DFT results

With DFT-r2SCAN, we obtain for gold impurity on silicon site at an intrinsic (vacancy-type) Frank partial dislocation in elemental silicon [Fd-3m, no. 227] (Burgers vector 1/3⟨111⟩, line along ⟨110⟩, fault plane (111), core structure: 5/7 ring, with every atom fourfold, one defect per 15.4 Å of line) a nearest-neighbour distance of Au in the bulk, charge state 0 of 2.42 Å, a Löwdin charge of Au in the bulk, charge state 0 of 0.69 e, a Hirshfeld moment on the Au atom in the bulk crystal (q = 0) of 0.56 μ_B and a bulk defect relaxation volume (q = 0) of 3.2 Å^3.